[r2SCAN meta-GGA] D03 Fe3Si: calculated bandgap = 0.00 eV [expt.: band gap 0 eV (metallic, no gap)]
[r2SCAN meta-GGA] Mo3In on amorphous SiO2 (remark: a learned potential made the glass): gate electrode EWF = 4.21 eV, vacuum work function of the electrode cleaved from the insulator = 4.27 eV, unrelaxed W_sep = 0.307 J/m2